Calculated properties

[r²SCAN+rVV10 on rev-vdW-DF2 geometries] bare (001) surface of the monoclinic polymorph of ZrO2, ordered monolayer of the amine C10H6F17N (R-NH2 → RNH2*, R = 1H,1H,2H,2H-perfluorodecyl) (remark: not checked against measurements; the surface may rebuild to a lower form; a small difference, which magnifies errors; at one density or more, includes a rearrangement of the surface): ΔE per added molecule (1.86 → 2.48 molecules/nm², ΔE < 0 favorable) = -2.8 eV, ΔE per added molecule (2.48 → 3.73 molecules/nm², ΔE < 0 favorable) = -2.1 eV